DFT results

Formula; Space group; Theory; Result
YIrH5; Immm; r2SCAN meta-GGA; "PDOS(E_F) of yttrium 4d orbitals per eV per atom of Y 0.14; PDOS(E_F) of iridium 5d orbitals per eV per atom of Ir 0.16; PDOS(E_F) of hydrogen 1s orbitals per eV per atom of H 0.013"
Zn2InGa9; P6/mmm; r2SCAN meta-GGA; "PDOS(E_F) of zinc 3d orbitals per eV per atom of Zn 0.018; PDOS(E_F) of indium 5s orbitals per eV per atom of In 0.12; PDOS(E_F) of indium 5p orbitals per eV per atom of In 0.32; PDOS(E_F) of gallium 4s orbitals per eV per atom of Ga 0.11; PDOS(E_F) of gallium 4p orbitals per eV per atom of Ga 0.28"
tetragonal Ni10LaSi2; P4/nmm; r2SCAN meta-GGA; "PDOS(E_F) of lanthanum 5d orbitals per eV per atom of La 0.15; PDOS(E_F) of lanthanum 4f orbitals per eV per atom of La 0.044; PDOS(E_F) of nickel 3d orbitals per eV per atom of Ni 0.62; PDOS(E_F) of silicon 3p orbitals per eV per atom of Si 0.20"
orthorhombic AlRh6Cr5; Immm; r2SCAN meta-GGA; "PDOS(E_F) of chromium 3d orbitals per eV per atom of Cr 0.84; PDOS(E_F) of rhodium 4d orbitals per eV per atom of Rh 0.58; PDOS(E_F) of aluminum 3p orbitals per eV per atom of Al 0.33"
cubic Fe2MnV; F-43m; r2SCAN meta-GGA; "PDOS(E_F) of vanadium 3d orbitals per eV per atom of V 0.51; PDOS(E_F) of manganese 3d orbitals per eV per atom of Mn 0.50; PDOS(E_F) of iron 3d orbitals per eV per atom of Fe 0.60"
MnGaCr4S8; F-43m; r2SCAN meta-GGA; "PDOS(E_F) of manganese 3d orbitals per eV per atom of Mn 0.46; PDOS(E_F) of gallium 4s orbitals per eV per atom of Ga 0.15; PDOS(E_F) of gallium 4p orbitals per eV per atom of Ga 0.18; PDOS(E_F) of chromium 3d orbitals per eV per atom of Cr 0.61; PDOS(E_F) of sulfur 3p orbitals per eV per atom of S 0.12"
Ca2Ir2InSn3; Cm; r2SCAN meta-GGA; "PDOS(E_F) of calcium 3d orbitals per eV per atom of Ca 0.28; PDOS(E_F) of iridium 5d orbitals per eV per atom of Ir 0.41; PDOS(E_F) of indium 5s orbitals per eV per atom of In 0.040; PDOS(E_F) of indium 5p orbitals per eV per atom of In 0.33; PDOS(E_F) of tin 5s orbitals per eV per atom of Sn 0.036; PDOS(E_F) of tin 5p orbitals per eV per atom of Sn 0.33"
orthorhombic Ag3PdSr4; Pmm2; r2SCAN meta-GGA; "PDOS(E_F) of strontium 4d orbitals per eV per atom of Sr 0.56; PDOS(E_F) of palladium 4d orbitals per eV per atom of Pd 0.10; PDOS(E_F) of silver 4d orbitals per eV per atom of Ag 0.025"
monoclinic Ga2MgBa; P2_1/m; r2SCAN meta-GGA; "PDOS(E_F) of barium 5d orbitals per eV per atom of Ba 0.46; PDOS(E_F) of gallium 4s orbitals per eV per atom of Ga 0.023; PDOS(E_F) of gallium 4p orbitals per eV per atom of Ga 0.46"
CaPd2Bi3; Pmc21; r2SCAN+rVV10; "PDOS(E_F) of calcium 3d orbitals per eV per atom of Ca 0.26; PDOS(E_F) of palladium 4d orbitals per eV per atom of Pd 0.17; PDOS(E_F) of bismuth 6s orbitals per eV per atom of Bi 0.035; PDOS(E_F) of bismuth 6p orbitals per eV per atom of Bi 0.43"
hexagonal Sn3PtPdRhLa3; P-6; r2SCAN meta-GGA; "PDOS(E_F) of lanthanum 5d orbitals per eV per atom of La 0.37; PDOS(E_F) of lanthanum 4f orbitals per eV per atom of La 0.050; PDOS(E_F) of rhodium 4d orbitals per eV per atom of Rh 0.23; PDOS(E_F) of palladium 4d orbitals per eV per atom of Pd 0.093; PDOS(E_F) of platinum 5d orbitals per eV per atom of Pt 0.12; PDOS(E_F) of tin 5s orbitals per eV per atom of Sn 0.012"
tetragonal Ag2Pt5Mg; I4/mmm; r2SCAN meta-GGA; "PDOS(E_F) of platinum 5d orbitals per eV per atom of Pt 1.10; PDOS(E_F) of silver 4d orbitals per eV per atom of Ag 0.12"